[r2SCAN] Pca2₁ HfO2 with Ba on 6.25% and W on 6.25% of the cation sites, stress-free, one quasi-random Hf28Ba2W2O64 cell (remark: not checked against measurements; uncertain, as one strain is very soft): Hill bulk modulus, BH = 146 GPa, polycrystalline shear modulus in the Hill approximation = 81 GPa
[r2SCAN+rVV10] polar orthorhombic (Pca21) Hf0.5Zr0.5O2 with S on 1.56% of the anion sites, stress-free, one quasi-random Hf16Zr16O63S cell (remark: not checked against measurements): Hill bulk modulus, BH = 215 GPa, polycrystalline shear modulus in the Hill approximation = 111 GPa
[r2SCAN+rVV10] P42/nmc tetragonal Hf0.25Zr0.75O2, Ca on 6.25% of cation sites, compensating O vacancies on 3.12% of O sites, stress-free, one quasi-random Zr23Hf7Ca2O62 cell (remark: not checked against measurements; the tetragonal cell is distorted, and is tetragonal only on average): Hill bulk modulus, BH = 199 GPa, polycrystalline shear modulus in the Hill approximation = 78 GPa
[HSE06] cation–anion codoped Pca2₁ ZrO2 (Al on 3.12% of cation sites, H on 1.56% of anion sites), stress-free, one quasi-random Zr31AlO63H cell (remark: not checked against measurements): Hill bulk modulus, BH = 201 GPa, polycrystalline shear modulus in the Hill approximation = 104 GPa